DFT results

compound & space group & functional & result \\
\hline
vacancy-ordered double perovskite Rb$_2$PdBr$_6$ & - & r²SCAN+rVV10 & average net Bader charge per Rb atom 0.86 e; average net Bader charge per Pd atom 0.71 e; average net Bader charge per Br atom -0.41 e \\
Dy(H2PO2)3 & C2/m & r²SCAN+rVV10 & average net Bader charge per Dy atom 2.35 e; average net Bader charge per H atom -0.57 e; average net Bader charge per P atom 3.44 e; average net Bader charge per O atom -1.55 e \\
CsBiZn$_2$Cl$_8$ & R-3 & r²SCAN+rVV10 & average net Bader charge per Cs atom 0.89 e; average net Bader charge per Bi atom 1.79 e; average net Bader charge per Zn atom 1.17 e; average net Bader charge per Cl atom -0.63 e \\
Ra$_2$AmB$_6$O$_{12}$ & R-3 & r2SCAN & average net Bader charge per Ra atom 1.72 e; average net Bader charge per Am atom 1.68 e; average net Bader charge per B atom 2.41 e; average net Bader charge per O atom -1.63 e \\